Computed values

formula  symmetry  system  functional  remark  magnetic moment of Co [μB]
Cu (copper)  Fm-3m  solute Co on the (111) surface, Co dopant occupying a step-edge Cu lattice site, one dopant per 7.6 Å step length, non-reconstructed (332) vicinal slab, 11.7 Å terraces, close-packed B-step with a triangular microfacet  LDA on rescaled PBEsol geometries  -  1.4
Rh (rhodium)  Fm-3m  solute Co on the (111) surface, Co adsorbed against a close-packed step (type B, triangular microfacet), adatom spacing 8.0 Å along the step, unreconstructed vicinal (332) with 12.3 Å terraces  RPBE on rescaled PBEsol geometries  -  2.1
Ru (ruthenium)  P63/mmc  solute Co on the (0001) surface, close-packed A step with fourfold microfacet, stepped (01-19) without reconstruction (A and B steps alternate, average terrace width 10.5 Å), substitutional Co_Ru in the surface layer at the step bottom, 8.1 Å of step per Co  r2SCAN+rVV10 on rescaled PBEsol geometries  this functional magnetizes the slab; a lower electronic state may be missing  1.9